DFT results

A sheet of ZrVSb2Cl2 was studied in MACE-MPA-0 (machine-learned potential), where its formation energy equals -0.77 eV/atom.

Within PBE+D3(BJ), ScTaS2Te2 in P3m1 is found to have a formation energy of -0.95 eV/atom.

Within PBEsol, HfTa2NbN4 in P2/m is found to have a formation energy of -1.31 eV/atom.

Measurements on SnO2 (rutile, P42/mnm) find a formation enthalpy of -138.8 kcal/mol, or -2.006 eV/atom. Within PBEsol, SnO2 in P6222 (remark: doubtful: it includes the strain energy of another functional's geometry) is found to have a formation energy of -1.28 eV/atom.

Within PET-OMat-S (machine-learned potential), Co5Ag6Cu in P3m1 is found to have a formation energy of 0.27 eV/atom.

Within PET-OMat-S (machine-learned potential), Ce2NAs in P3m1 is found to have a formation energy of -0.97 eV/atom.

Within PBEsol, Sc2InBiO6 in Cm is found to have a formation energy of -2.49 eV/atom.

Lu2ScAlO6 in P-6m2 was studied in LDA, where its formation energy equals -3.88 eV/atom.

Within PET-OMat-S+D3(BJ) (machine-learned potential), Al2SeS in Cm is found to have a formation energy of -0.78 eV/atom.

Within revPBE, YGaAlN3 in Cm (remark: doubtful: it includes the strain energy of another functional's geometry) is found to have a formation energy of -0.90 eV/atom.

ZrGe in Fm-3m was studied in SevenNet-0 (machine-learned potential), where its formation energy equals -0.74 eV/atom.

Within PBEsol, LaSi2NbO8 in I-4m2 (remark: doubtful: it includes the strain energy of another functional's geometry) is found to have a formation energy of -2.86 eV/atom.

ordered W0.25Mo0.75N in Fmm2 was studied in r2SCAN, where its formation energy equals -0.44 eV/atom.

Within LDA, ordered LiCl0.5I0.5 in R-3m is found to have a formation energy of -1.72 eV/atom.

Within PBEsol, Ga2AlN3 in Cc is found to have a formation energy of -0.91 eV/atom.

CSi5 in P3m1 was studied in PET-OMAD-S (machine-learned potential), where its formation energy equals 0.24 eV/atom.